At the GGA-PBEsol level, vacancies created by randomly removing Hf atoms in hafnium disilicide [Cmcm, no. 63] (18% of Hf sites, equivalent to 5.9 per 100 total lattice sites) shows a typical spacing from one hafnium atom to the closest other hafnium atom of 3.39 Å, a typical interatomic distance from hafnium to the closest silicon atom of 2.64 Å and a typical spacing from one silicon atom to the closest other silicon atom of 2.46 Å.